DFT results

Formula, Case, Functional, Calculated band gap of the thin slab before the reaction step (surface states included) [eV], Slab HOMO energy vs. vacuum before reaction [eV], Energy of the slab's lowest unoccupied state relative to the vacuum level before reaction [eV], Calculated thin-slab Eg at the TS including surface states [eV], "Calculated E_gap (thin slab, incl. surface states, after reaction, any gas product removed) [eV]", "Highest occupied orbital energy E_HOMO of the reacted slab (vacuum level at zero, any gaseous product desorbed) [eV]"
α-cristobalite SiO₂(101) surface with 4.9 single silanol groups/nm², "reaction O-H* + O-AlMe2* → (O)2AlMe* + CH4 (later ligand exchange; following O-H* + AlMe3 → O-AlMe2* + CH4; the grafted Al is bonded to one O and one OH of the surface), 1.63 nm² cell", HSE06-D3(BJ)//r2SCAN+rVV10, 5.93, -7.30, -1.37, 6.38, 7.20, -8.55